{"compound": "AlTi", "space_group": "P4/mmm", "system": "Br bound to the Al vacancy", "method": "r²SCAN+rVV10 on rescaled r²SCAN geometries", "remark": "not checked against measurements; run without spin, though r2SCAN would give the crystal moments", "log10 of the vacancy-to-host-atom ratio at which half of the bromine is trapped at 100 °C": -66.4, "log10 of the vacancy-to-host-atom ratio at which half of the bromine is trapped at 400 °C": -37.5, "log10 of the vacancy-to-host-atom ratio at which half of the bromine is trapped at 800 °C": -24.1}
{"compound": "reaction 5 Ni(dmap)2(g) + 3 AlI3(g) → Ni5Al3(s) + 5 Hdmap(g) + 5 CH3N(CH3)CH2C(CH3)O(g) + 9/2 I2(g)", "system": "Hdmap: 1-dimethylamino-2-propanol, dmap: 1-dimethylamino-2-propoxide", "method": "rev-vdW-DF2", "remark": "this method missed its lab check, putting depositions too far uphill", "ΔE_el for the reaction [eV]": 4.25, "Gibbs reaction energy at 200 °C, all gases at 1 bar each [eV]": -2.66, "Gibbs reaction energy at 300 °C, all gases at 1 bar each [eV]": -4.00, "Gibbs reaction energy at 400 °C, all gases at 1 bar each [eV]": -5.33}